Calculated properties

mixed SH- and H-terminated Ge(100)-(2×1), one of each on every dimer, SH all on one side of the dimer row, reaction S-H* + TiCl4 → S-TiCl3* + HCl (first ligand exchange), surface cell area 1.28 nm²
functional: r²SCAN+rVV10
remark: not checked against measurements
adsorption energy before reaction, E(adsorbed) − E(separated): -0.48 eV
energy of the separated products relative to the separated reactants: 0.26 eV
best-site reaction energy including product desorption, from separated reactants to separated products (best of the sites found): 0.15 eV
reaction energy from separated reactants to adsorbed products, before desorption: 0.23 eV
product desorption energy: 0.02 eV

hydroxylated α-cristobalite SiO$_2$(101) (single silanols, 4.9 OH/nm²), reaction Y-O-H* + InMe3 → Y-O-InMe2* + CH4 (next cycle's ligand exchange; following O-H* + YCp3 → O-Y(C5H5)2* + CpH and then O-Y(C5H5)2* + H2O → O-Y(C5H5)(OH)* + CpH and then O-Y(C5H5)(OH)* + H2O → O-Y(OH)2* + CpH; the grafted Y is bonded to three O and one OH of the surface), 1.63 nm² surface cell
functional: RPBE//r²SCAN+rVV10
remark: not checked against measurements; a surface group had already gained or lost an atom, unlike in the equation; the reference surface relaxed to a lower form; the starting fragment isn't quite the equation's
E(pre-reaction complex) − E(surface) − E(gas-phase reactant): -0.09 eV
reaction energy with reactants and products at infinite separation: -0.36 eV
final-state energy with the by-product desorbed, referenced to the isolated reactants (best site found): -0.93 eV
reaction energy from isolated reactants to adsorbed products (before desorption): -0.29 eV
gaseous product desorption energy: -0.06 eV

H-Si(111) surface with each top Si atom singly terminated, etch step (*Si)GeBr3 + HBr(g) → *SiH + GeBr4(g) (HBr breaking the last Ge-Si back bond), 1.15 nm² supercell
functional: HSE06-D3(BJ)//r²SCAN+rVV10 with a ωB97M-V cluster correction
remark: not checked against measurements
E$_{ads}$ = E(surface + reactant) − E(surface) − E(reactant): -0.27 eV
ΔE$_{rxn}$ with reactants and products at infinite separation: 0.26 eV
reaction energy from separated reactants to adsorbed products: -0.24 eV
desorption energy of the gas-phase product: 0.50 eV